Computed values

| crystal | system | functional | remark | Zn 1s binding energy shift without final-state effects, relative to the Zn average in the defect-free film [eV] | initial-state Zn 1s core-level binding energy shift relative to the same atom in the defect-free structure [eV] |
|---|---|---|---|---|---|
| amorphous InGaZnO₄ (a-InGaZnO₄) | Zn atom (bonded to 4 O and 1 H; to 4 O without the defect; 1.84 Å from the defect) at an O vacancy holding one H (charge -1; as H on metal; the missing O was bonded to 1 Ga and 3 Zn; nearest metals Zn at 1.8 Å, Zn at 1.9 Å, Zn at 2.0 Å, Ga at 3.0 Å and In at 3.3 Å) | r²SCAN | not checked against measurements; a learned potential made the glass; it may ionize in a larger cell; metals trap two of the electrons, and in HSE06 such forms are almost never as stable as charge +1; without the cell's charged background, about 0.2 eV higher per unit of positive charge; with the core hole its sign may differ | -0.02 | -0.17 |
| amorphous In-Zn oxide (In:Zn = 1:3) | Zn atom (bonded to 4 O; 2.92 Å from the defect) at an O vacancy (charge +2; the missing O was bonded to 2 In and 1 Zn; nearest metals In at 2.3 Å, Zn at 2.3 Å, In at 2.7 Å, Zn at 2.8 Å and Zn at 2.9 Å) | r²SCAN | not checked against measurements; a learned potential made the glass; without the cell's charged background, about 0.2 eV higher per unit of positive charge; with the core hole its sign may differ | 0.17 | 0.10 |